Calculated properties

r2SCAN meta-GGA predicts that MoSb2 (Cmc2_1) has a g(EF) of 0.14 per eV per atom.

r2SCAN meta-GGA gives SrIrGa2 (R-3m) a g(EF) of 0.37 per eV per atom.

r2SCAN meta-GGA gives Bi2ScO6 (P321) a g(EF) of 0.22 per eV per atom.

r2SCAN meta-GGA predicts that Li4Sc3USe8 (R-3m) has a g(EF) of 0.087 per eV per atom.

r2SCAN meta-GGA predicts that MgInAl (C2/m) has a g(EF) of 0.41 per eV per atom.

r2SCAN meta-GGA predicts that GdPdSb2 (P4/nmm) has a g(EF) of 0.54 per eV per atom.

r2SCAN meta-GGA gives Ce5Si3 (P6_3/mcm) a g(EF) of 1.13 per eV per atom.

r2SCAN meta-GGA predicts that Gd2CCl (R-3m) has a g(EF) of 0.24 per eV per atom.

r2SCAN meta-GGA predicts that Nb2V3Ni (R-3m) has a g(EF) of 1.09 per eV per atom.

r2SCAN meta-GGA predicts that MgIn5Ga2 (I4/mmm) has a g(EF) of 0.46 per eV per atom.

r2SCAN meta-GGA gives Ba2Co4Ge3As (Amm2) a g(EF) of 0.27 per eV per atom.

r2SCAN meta-GGA gives Y2Ru3IrGe4 (P-4m2) a g(EF) of 0.41 per eV per atom.